Crystal & Case & Functional & Remark & Mean energy of the lowest majority-spin Ce f level in the conduction band (above the valence band edge) [eV] & Bottom of the lowest majority-spin Ce f level in the conduction band (above the valence band edge) [eV] & Top of the lowest majority-spin Ce f level in the conduction band (above the valence band edge) [eV] & Filling of the lowest majority-spin Ce f level in the conduction band [%] & Share on Ce of the lowest majority-spin Ce f level in the conduction band [%] \\
\hline
MgZnO₂ in space group Pmc2₁ with 3.12% Ce substitution on the Zn sublattice, 6.6×10²⁰ cm⁻³ & neutral dopants arranged periodically in an ordered alloy, fixed undoped r2SCAN cell, without spin-orbit interaction & LAK on r2SCAN geometries & not checked against measurements & 3.06 & 3.05 & 3.06 & 100 & 99 \\